When GeF4 in C2/c is calculated with evGW0@PBEsol, the calculated energy band gap is 11.13 eV.
When Rb2AgTlF6 in C2/m (+2% uniaxial strain along [100], other dimensions held) is calculated with HSE06, the calculated energy band gap is 2.72 eV.